Simulation summary

## low-cristobalite SiO<sub>2</sub>(101) (single-silanol coverage: 4.9 nm⁻²), band of the rock of CH3 bonded to C (mixed with the rock of CH2 bonded to C and O; the 3rd highest in wavenumber of 3 such; 3 modes per cell) at the reacting site after the step O-H* + Hf(OEt)4 → O-Hf(OEt)3* + EtOH, in-plane cell area of 1.6 nm²
r2SCAN+rVV10 results
remark: the product may have lower forms
participation of the named motion in the band: 46 %